DFT results

Calculations on SbAsTe3 (#11) with DFT (r2SCAN) yield a ⟨d_NN⟩ (Sb site, 6-fold coordination) of 3.101 angstrom.
With DFT-LDA, we obtain for VPd5As (vanadium palladium arsenide) (#123) a DOS within ~0.2 eV of E_F of 0.906 states/eV per atom, a spin polarization around the Fermi energy of 59.69 %, a polycrystalline shear modulus in the Voigt-Reuss-Hill approximation of 66.72 GPa, a modulus of elasticity (Hill average) of 180.3 GPa, a single-crystal elastic constant C11 of 267.8 GPa and a single-crystal elastic constant C12 of 170.7 GPa.
With DFT (PBEsol), we obtain for Ca3PClBr2 (#123) (remark: without LO-TO splitting) a maximum zone-center phonon frequency (no LO-TO splitting) of 254 cm-1.
Calculations on Zn3STe2 (Imm2) with PET-OMat-S (machine-learned potential) yield a polycrystalline shear modulus in the Voigt-Reuss-Hill approximation of 24.74 GPa, a modulus of elasticity (Hill average) of 63.31 GPa, a Poisson's ratio (Voigt–Reuss–Hill average) of 0.280, a v_L (polycrystal) of 3.976 km/s, a speed of sound (shear waves, polycrystal) of 2.198 km/s and a Debye temperature from elastic constants of 245.7 K.
Calculations on C10H12O8 (#2) (under 3 GPa) with BLYP+D3 yield a CBM effective mass of 4.18 mₑ.
With vdW-DF, we obtain for intermetallic W2CoAg (#25) (under 6 GPa) a DOS within ~0.2 eV of E_F of 0.808 states/eV per atom and an average Fermi velocity of 3.358 10⁵ m/s.
Calculations on Cu2HgAl2S5 (Cm) (Cm order with 53% unlike pairs) with DFT (r2SCAN) (remark: doubtful: it includes the strain energy of another functional's geometry) yield a ΔH_f of -0.7 eV per atom.
Calculations on Nb7W5 (Cmmm) with DFT (r2SCAN) yield a density of 12.77 g/cm^3, a mean nearest-neighbour distance of 2.787 angstrom, a unit cell dimension a of 6.492 angstrom, a b-axis length of 19.49 angstrom, a unit cell dimension c of 3.225 angstrom and a mean distance between the Nb site and its first-shell neighbors of 2.984 angstrom.